Simulation summary

Q: What does GGA-PBE give for hexagonal PrAuPb in P6₃/mmc?
A: The net magnetic moment μ is 0.84 μ_B/atom.

Task: estimate the vdW-DF result for orthorhombic Co₃GeSi₂ in Cmmm (+2% biaxial strain in the (010) plane).
Answer: net magnetic moment μ 0.29 μ_B/atom

Q: What does PBE+D3(BJ) give for monoclinic VPtS₄ in P2/m?
A: The net magnetic moment μ is 0.18 μ_B/atom.

Q: What does GGA-PBE give for hexagonal SrMg₂Co₉ in P6₃/mmc?
A: The net magnetic moment μ is 1.14 μ_B/atom.

Task: estimate the GGA-PBEsol result for cubic ZrVCl₆ in Fm3̄m (remark: not the ground state).
Answer: net magnetic moment μ 0.38 μ_B/atom

Q: What does r²SCAN0 give for monoclinic CrF₂ in P2₁/c (+2.4% biaxial strain in the (100) plane)?
A: The net magnetic moment μ is 1.33 μ_B/atom.

Task: estimate the GGA-PBE result for orthorhombic MnFePt₂ in Pmmm (+1.6% uniaxial strain along [010], other dimensions held).
Answer: net magnetic moment μ 0.00 μ_B/atom

Q: What does r²SCAN give for monoclinic Co₂VMoO₈ in C2/m?
A: The net magnetic moment μ is 0.08 μ_B/atom.

Q: What does r²SCAN give for monoclinic CoWO₃F in P2₁/c?
A: The net magnetic moment μ is 0.00 μ_B/atom.

Task: estimate the GGA-PBE result for tetragonal MnFePtNi₉ in P4mm (-0.8% biaxial strain in the (110) plane).
Answer: net magnetic moment μ 0.99 μ_B/atom

Task: estimate the r²SCAN result for Cu2CoSn in Fm-3m (remark: doubtful).
Answer: net magnetic moment μ 0.37 μ_B/atom

Q: What does r²SCAN give for rhombohedral Rb₂Mn₃HfF₁₂ in R3̄m?
A: The net magnetic moment μ is 0.28 μ_B/atom.

Q: What does GGA-PBE give for Ta4Co6RhCu in Cm?
A: The net magnetic moment μ is 0.18 μ_B/atom.

Q: What does r²SCAN give for orthorhombic MnFe₂Co₄Ni₅ in Pmmm?
A: The net magnetic moment μ is 1.58 μ_B/atom.

Task: estimate the rev-vdW-DF2 result for rhombohedral MnBi₂Se₂Te₂ in R3m (+1% biaxial strain in the (0001) plane).
Answer: net magnetic moment μ 0.71 μ_B/atom

Q: What does LDA (VWN) give for B1 CrN (remark: not the ground state)?
A: The net magnetic moment μ is 0.73 μ_B/atom.

Q: What does GGA-PBEsol give for Ba2Fe4P3Br3 in Amm2?
A: The net magnetic moment μ is 0.87 μ_B/atom.

Task: estimate the DFT-LDA result for cubic MoOS in F4̄3m (+1.8% shear strain between [001] and [110]).
Answer: net magnetic moment μ 0.66 μ_B/atom

Q: What does GGA-PBEsol give for MnPO4 in Cmcm (+2% biaxial strain in the (001) plane, other dimensions held)?
A: The net magnetic moment μ is 0.67 μ_B/atom.

Q: What does GGA-PBE give for monoclinic FeNi₄ in C2/m?
A: The net magnetic moment μ is 1.02 μ_B/atom.
As measured, Fe0.2Ni0.8 (alloy, Fm-3m) has a saturation moment per atom of 1.04 μB.

Task: estimate the DFT-LDA result for orthorhombic GaVSe₄ in Cmmm.
Answer: net magnetic moment μ 0.00 μ_B/atom

Q: What does PBE+U give for Cs2SrMn2F8 in R-3m?
A: The net magnetic moment μ is 0.77 μ_B/atom.

Q: What does rVV10 give for CuZnO2 in P3m1 (on the lattice of CdZnO2) (remark: doubtful: a control may not isolate what it is meant to, or may not be quite as described)?
A: The net magnetic moment μ is 0.17 μ_B/atom.

Q: What does PBE+U give for triclinic Mn₂CuTa₂O₈ in P1̄?
A: The net magnetic moment μ is 0.00 μ_B/atom.